When CoCu4 in C2/m is calculated with EAM (force field) (remark: without LO-TO splitting), the highest optical phonon frequency at Γ is 276 cm-1.
When As_Ge (site 2 of 3) in ordered WGe0.75Si1.25 in Amm2 (1-in-6 replacement) is calculated with DFT (r2SCAN), the lattice parameter along the a axis is 3.256 Å, the lattice constant b is 6.514 Å, the length of lattice vector c is 15.91 Å, the average distance from the impurity site to the 10 nearest atoms is 2.694 Å and the ΔV_atom/V_atom is 0.226 %.